Calculated properties

We ran r²SCAN with spin-orbit coupling on Cu2MgSnTe4 in I-42m and found that its overall share of the valence edge's spins on one axis in r2SCAN is 50 %, its spin splitting at the conduction edge in r2SCAN is 0.000 meV, its linear coefficient of the conduction edge's spin splitting in r2SCAN is 0.31 eV Å, its share of Rashba's pattern in the conduction edge's spins in r2SCAN is 0.00 %, its share of the conduction edge's spins on one axis in r2SCAN is 50 % and its overall share of the conduction edge's spins on one axis in r2SCAN is 50 %.